According to HSE06, wurtzite AlAs (space group P6_3mc) has a calculated min. direct gap of 2.564 eV. In the lab, AlAs (F-43m) shows a smallest direct gap of 3.01 eV (300 K).